{"compound": "V_O defect in the interface region of a-Al2O3 on a-SiO2", "system": "0.6 Å into the amorphous Al2O3 from interface 1", "method": "HSE06", "remark": "one site in one model; a metastable level; this method missed its lab check", "transition level above valence band of amorphous Al2O3 (+1/0) [eV]": 2.03}